{"formula": "CuNCO", "sg": "Cm, No. 8", "case": "under uniaxial strain of +2.4% in the [010] direction", "xc": "DFT-PBEsol", "theoretical direct gap Eg,dir [eV]": 2.687}
{"formula": "MnPd2Al", "sg": "I4/mmm, No. 139", "xc": "DFT-PBEsol", "ρ [g/cm^3]": 8.720, "mean nearest-neighbour (NN) spacing [angstrom]": 2.663, "length of lattice vector a [angstrom]": 3.988, "unit cell dimension c [angstrom]": 7.059, "average distance from the Al site to its 12 nearest neighbors [angstrom]": 2.715}
{"formula": "SrCdGe2As4", "sg": "P1, No. 1", "xc": "DFT-HSE06", "theoretical band gap [eV]": 0.69}
{"formula": "ScRuZn5", "sg": "P4/mmm, No. 123", "case": "biaxially strained by -1.2% in the (001) plane", "xc": "MS-PBEl", "N(E) within ~0.2 eV of EF [states/eV per atom]": 0.564}